Calculated properties

Task: estimate the GGA-PBEsol result for Zn2Ga2Sn2Bi5Sb (C2).
Answer: longitudinal speed of sound in a polycrystal 3.041 km/s, transverse speed of sound in a polycrystal 1.589 km/s and elastic Debye temperature 165.2 K

Task: estimate the GGA-PBEsol result for La2AuCuGe2 (P3m1) (remark: without LO-TO splitting).
Answer: highest zone-center phonon 204 cm⁻¹

Q: What does GGA-PBEsol give for antiperovskite rubidium auride oxide (Pm-3m)?
A: The lowest optical phonon at the zone centre (negative if imaginary) is 26.16 cm⁻¹.

Task: estimate the rVV10 result for CdSnBr4 (C2/m).
Answer: volume 32.0 Å³ per atom